Simulation summary

B3LYP-D4/C-PCM with 12 explicit outer waters gives the aqueous [NbO(C2O4)(OH)2(H2O)]⁻ ion (octahedral, singlet, ligand bound by 2 carboxyl O; ligand, in any protonation state: oxalate) a dav(Nb–O_carboxyl) of 2.143 Å, a Nb–oxo bond length (avg.) of 1.742 Å, an average Nb–OH bond length of 1.952 Å, an average Nb–O distance to the coordinated water molecules of 2.351 Å, a number of solute–outer water hydrogen bonds with the solute as donor of 4 and a number of H-bonds accepted by the solute from the outer waters of 7.